Simulation summary

When the L21 InMnPd₂ (111) surface is calculated with r²SCAN, the surface energy γ is 1.4 J m⁻². When GaZn₂AgS₄ in I4̄2m, tetragonal is calculated with HSE06, the calculated smallest direct gap is 2.72 eV and the calculated band gap including spin-orbit coupling is 2.71 eV. We ran r²SCAN on Hg₂SeS in P3₁21, trigonal and found that its total magnetic moment per atom is 0.0 μB/atom. When a neutral palladium vacancy (VPd) in Zn₂Pd₃Sc in Cmmm, orthorhombic (in the palladium-rich limit) is calculated with r²SCAN, the defect formation enthalpy ΔHf is 1.9 eV. We ran r²SCAN on AlSbO3 in R3m and found that its total magnetic moment per atom is 0.0 μB/atom. We ran r2SCANh on Al₇Cd₁₆BiAg₈S₃₂ in I4̄2m, tetragonal and found that its heat of formation is -0.8 eV atom⁻¹. We ran r2SCAN+rVV10 on a neutral Se vacancy in MgHgZn2Se4 in I-42m (Se-rich) and found that its defect formation enthalpy ΔHf is 2.4 eV. When the Ni₃Sc (111) surface in Pm3̄m, cubic is calculated with r²SCAN, the electron work function is 4.1 eV. We ran a learned potential, on slabs that it relaxed and DFT didn't on Zr₃GeO₈ in I4̄2m, tetragonal and found that its area-weighted surface energy of the Wulff shape (MLIP-relaxed slabs, no DFT relaxation) is 1.77 J m⁻², its surface area share of the dominant form in the equilibrium morphology (slabs relaxed by ML potential, not DFT) is 39 %, its flatness of the Wulff construction from slabs optimized with a machine-learned interatomic potential and not with DFT is 1.1, its elongation of the Wulff construction from slabs optimized with a machine learning interatomic potential but not with DFT is 1 and its Wulff shape sphericity (MLIP-relaxed slabs, no DFT relaxation) is 0.96. We ran HSE06 on La3NbO7 in Cmcm and found that its calculated electronic band gap is 4.5 eV. In the lab, La3NbO7 (phase not stated) shows a band gap of 3.9 eV (powder). When Zn₃Hf in Cmcm, orthorhombic is calculated with r²SCAN, the total magnetic moment per atom is 0.0 μB/atom. When cubic Laves phase LaAl2 in Fd-3m is calculated with r2SCAN+rVV10, the calculated electronic band gap is 0.0 eV. As measured, it has a band gap of 0 eV (a metal, no gap). We ran r2SCAN+rVV10 on the Zr₂HfN₃ (101̄2) surface in P3̄m1, trigonal and found that its electron work function is 2.2 eV. We ran r²SCAN on Ni₅Si₃ in P6₃/mcm, hexagonal and found that its average volume per atom is 11 A^3/atom. We ran r2SCAN+rVV10 on C6N16 in P63/m and found that its total magnetic moment per atom is 0.0 μB/atom. When ZrMgN₂ in R3̄m, rhombohedral is calculated with HSE06, the calculated smallest direct gap is 3.21 eV, the theoretical density is 5.24 g/cm³ and the formation energy with respect to competing phases is 10 meV per atom. We ran r²SCAN on MnAl3 in P-3m1 and found that its bulk modulus B0 is 100 GPa. When Nb₃S₂ in I4/mmm, tetragonal is calculated with r²SCAN, the bulk modulus B0 is 67 GPa. When HfTe₅ in Cmcm, orthorhombic is calculated with vdW-DF3-opt2, the heat of formation is -0.4 eV atom⁻¹. When Cu₂RhZr in Pmmn, orthorhombic is calculated with r²SCAN, the theoretical density is 9.19 g/cm³, the formation energy with respect to competing phases is 9 meV per atom, the crystal binding energy relative to isolated atoms is 5.16 eV atom⁻¹ and the total density of states (TDOS) at EF is 0.46 per eV per atom. We ran r2SCAN+rVV10 on the (107) surface of NbAs in I41md and found that its surface energy γ is 2.3 J m⁻². We ran r²SCAN on the PtLaGe (110) surface in I4₁md, tetragonal and found that its electron work function is 3.6 eV. We ran r2SCAN+rVV10 on the AlHg₂CuS₄ (105) surface in I4̄, tetragonal and found that its surface energy γ is 0.6 J m⁻². When the Gd₂Li₂Sb₂Se₉ (110) surface in Pbam, orthorhombic is calculated with r²SCAN, the adsorption energy of the undissociated H₂ molecule with the r²SCAN meta-GGA is -0.17 eV. We ran HSE06 on Fe₂O₅P in C2/c, monoclinic and found that its heat of formation is -2.1 eV atom⁻¹. When AlAg₂Li in Fm3̄m, cubic is calculated with r2SCAN+rVV10, the theoretical density is 6.77 g/cm³, the formation energy with respect to competing phases is -30 meV per atom, the crystal binding energy relative to isolated atoms is 3.13 eV atom⁻¹ and the total density of states (TDOS) at EF is 0.26 per eV per atom. We ran r²SCAN on PtHoGe in Pnma, orthorhombic and found that its average volume per atom is 19 A^3/atom. We ran BEEF-vdW, on RPBE's structures on the Bi₂Pd₅ (201̄) surface in C2/m, monoclinic (slab: large) and found that its BEEF-vdW hydrogen adsorption energy E_ads is -0.23 eV, its BEEF-vdW oxygen adsorption energy E_ads is 1.72 eV and its difference in adsorption energies ΔE_ads(H) − ΔE_ads(O) at the BEEF-vdW level is -1.94 eV. When MgGa(HPO₄)(PO₄)·2H₂O in P2₁, monoclinic is calculated with r2SCAN+rVV10, the heat of formation is -2.0 eV atom⁻¹. We ran r2SCAN+rVV10 on Li2WO3(TeO3) in P21/c and found that its G is 34 GPa and its modulus of elasticity is 86 GPa. We ran HSE06 on La₂O₆S in C2/c, monoclinic and found that its heat of formation is -2.8 eV atom⁻¹. We ran rev-vdW-DF2 on IrNdI in R3̄m, rhombohedral and found that its Wulff shape elongation is 1, its flatness of the equilibrium crystal shape is 8.92, its dominant facet family's share of the equilibrium crystal shape (ECS) area is 81 %, its area-averaged γ of the equilibrium crystal shape (ECS) is 0.26 J m⁻² and its Wulff crystal sphericity is 0.47.